Calculated properties

| crystal | symmetry | system | method | remark | result |
|---|---|---|---|---|---|
| baddeleyite-type HfO2 | - | C_O–Si_Hf center, O sublattice position coordinated by 4 Hf atoms, mean separation 2.20 Å, total spin magnetization 0 μB (charge state +2), 1 μB (charge state +1), metastable state of the +2 defect | r²SCAN | it has rearranged away from the named sites; one charge is never the lowest (negative U); such barriers missed their lab check, and real ones can be far lower | classical barrier for electron capture at charge state +2 (configuration-coordinate diagram) 0.82 eV; Marcus electron-capture barrier, q = +2 0.73 eV |
| cubic In2O3 | - | Rh_In, In site surrounded by 6 O atoms averaging 2.18 Å away, m_tot(q = +1) = 1 μB, m_tot(q = 0) = 0 μB | r²SCAN | such barriers missed their lab check, and real ones can be far lower | classical barrier for electron capture at charge state +1 (configuration-coordinate diagram) 0.00 eV; Marcus electron-capture barrier, q = +1 0.01 eV |
| rutile (TiO2) | - | Mo_Ti, μ_tot(q = +1) = 1 μB, μ_tot(q = 0) = 2 μB | HISS | depends on the cell's size; the host also self-traps holes; such barriers missed their lab check, and real ones can be far lower | classical thermal barrier for hole capture from the 1D configuration-coordinate model, starting charge state 0 1.25 eV; Marcus barrier for hole capture in charge state 0 0.75 eV |
| zinc-blende GaAs | F-43m | O on As's site next to a vacancy of As, net spin 1 μB at charge -1 and 0 μB at charge -2, in a metastable form at charge -1 | DD-r²SCAN | one charge is never the lowest (negative U); the same atoms are lower as another defect; one vibration describes it poorly; such barriers missed their lab check, and real ones can be far lower | classical barrier for electron capture at charge state -1 (configuration-coordinate diagram) 0.06 eV; Marcus electron-capture barrier, q = -1 0.02 eV |
| indium gallium zinc oxide (InGaZnO4) | #10 | Hf_In–F_i center, with an ordered cation distribution, In sublattice site surrounded by 6 O at 2.19 Å on average, net spin moment 1 μB when the charge is +1 and 0 μB when it is 0, in a metastable geometry when it is +1 | HSE06 | such barriers missed their lab check, and real ones can be far lower | classical barrier for electron capture at charge state +1 (configuration-coordinate diagram) 0.08 eV |
| 4H-SiC | #186 | B_C–H_i center, C(k) site, total magnetization 1 μ_B (q = -1) and 0 μ_B (q = -2) | DD-r²SCAN | one charge is never the lowest (negative U); the pair isn't bound at some charges; one vibration describes it poorly; such barriers missed their lab check, and real ones can be far lower | classical barrier for electron capture at charge state -1 (configuration-coordinate diagram) 0.10 eV |
| wurtzite GaN | P63mc | Li on Ga's site next to interstitial F, net spin 0 μB at charge +1 and 1 μB at charge 0 | HISS | the same atoms are lower as another defect; the spin is unsure; may be a broken-symmetry spin state; the carrier's state changes on the way, so the curve is extrapolated; from an extrapolated curve; such barriers missed their lab check, and real ones can be far lower | classical barrier for electron capture at charge state +1 (configuration-coordinate diagram) 1.65 eV |
| alpha-Al2O3 | #167 | Cu_i, μ_tot(q = +3) = 2 μB, μ_tot(q = +2) = 1 μB | HISS | such barriers missed their lab check, and real ones can be far lower | classical thermal barrier for hole capture from the 1D configuration-coordinate model, starting charge state +2 0.01 eV; Marcus barrier for hole capture in charge state +2 0.01 eV |
| A-La2O3 | - | Si_La, μ_tot(q = +1) = 0 μB, μ_tot(q = 0) = 1 μB | HSE06 | one charge is never the lowest (negative U); depends on the cell's size; from an extrapolated curve; such barriers missed their lab check, and real ones can be far lower | classical barrier for electron capture at charge state +1 (configuration-coordinate diagram) 0.05 eV; Marcus electron-capture barrier, q = +1 0.06 eV |
| β-Ga2O3 | - | Al_Ga–Va_O center, with the O site 3-coordinated by Ga (⟨d⟩ = 1.91 Å) and the Ga site 6-coordinated by O (⟨d⟩ = 2.00 Å), net spin moment 0 μ_B at q = +2, 1 μ_B at q = +1, q = +2 metastable | HISS | one charge is never the lowest (negative U); the pair isn't bound at some charges; one vibration describes it poorly; from an extrapolated curve; such barriers missed their lab check, and real ones can be far lower | classical barrier for electron capture at charge state +2 (configuration-coordinate diagram) 0.08 eV; Marcus electron-capture barrier, q = +2 0.04 eV |
| beta-Si3N4 | - | C_Si–Va_N center, N site surrounded by 3 Si atoms averaging 1.73 Å away, m_tot(q = +1) = 0 μB, m_tot(q = 0) = 1 μB | HSE06 | such barriers missed their lab check, and real ones can be far lower | classical thermal barrier for hole capture from the 1D configuration-coordinate model, starting charge state 0 0.92 eV; Marcus barrier for hole capture in charge state 0 1.08 eV |
| monoclinic ZrO2 | - | Mn_Zr, μ_tot(q = 0) = 3 μB, μ_tot(q = -1) = 4 μB | DD-r²SCAN | the host also self-traps holes; from an extrapolated curve; such barriers missed their lab check, and real ones can be far lower | classical thermal barrier for hole capture from the 1D configuration-coordinate model, starting charge state -1 0.24 eV |
| aluminum nitride (AlN) | - | As_Al, μ_tot(q = 0) = 0 μB, μ_tot(q = -1) = 1 μB | HSE06 | one charge is never the lowest (negative U); the carrier changes its orbital on the way; from an extrapolated curve; such barriers missed their lab check, and real ones can be far lower | classical barrier for electron capture at charge state 0 (configuration-coordinate diagram) 0.07 eV |
| hafnon (HfSiO4) | - | Y_Hf, μ_tot(q = 0) = 1 μB, μ_tot(q = -1) = 0 μB | DD-r²SCAN | the carrier changes its orbital on the way; from an extrapolated curve; such barriers missed their lab check, and real ones can be far lower | classical thermal barrier for hole capture from the 1D configuration-coordinate model, starting charge state -1 0.04 eV |
| rutile GeO2 | - | Ag_Ge, total magnetization (μB): 0 for q = +1, 1 for q = 0, metastable minimum for q = +1 | DD-r²SCAN | from an extrapolated curve; such barriers missed their lab check, and real ones can be far lower | classical barrier for electron capture at charge state +1 (configuration-coordinate diagram) 1.86 eV |